A C atom (bonded to 3 H and B) of intact adsorbed BMe3 on clean NiSi(010) slab (Miller indices referred to the Pnma cell with b shortest) (areal coverage of 0.89 per square nanometer) was studied in r2SCAN ΔSCF on r2SCAN+rVV10 geometries (remark: not checked against measurements; the thin slab distorts; the surface is metastable, as it has a lower form), where its core-level C 1s binding-energy shift (relative to C bonded to 3 H and B in gaseous BMe3, after adding the adsorbate-free surface's work function) equals -1.48 eV, its initial-state part of the C 1s shift (relative to C bonded to 3 H and B in gaseous BMe3, after adding the adsorbate-free surface's work function) equals 0.87 eV and its final-state (screening) part of the C 1s shift (relative to C bonded to 3 H and B in gaseous BMe3, after adding the adsorbate-free surface's work function) equals -2.35 eV.